Simulation summary

Q: What does r2SCAN give for a Zn atom (bonded to 3 O; to 4 O without the defect; 2.29 Å from the defect) at an O vacancy (charge 0; the missing O was bonded to 1 In and 3 Zn; nearest metals Zn at 1.8 Å, In at 1.9 Å, Zn at 2.3 Å and Zn at 2.7 Å) in a-InGaZnO₄ (low density, 5.24 g/cc) (remark: not checked against measurements; a learned potential made the glass; with the core hole its sign may differ)?
A: The ΔE_B(Zn 1s, initial state) with respect to the pristine-film Zn average is 0.45 eV and the initial-state ΔBE(Zn 1s) vs. the same atom without the defect is 0.83 eV.